At the r2SCAN level, KBi2ScO6 in R3 shows a static dielectric constant of 26.2.
At the r2SCAN level, Na8Pd3As in R3m shows a formation energy of -0.18 eV/atom.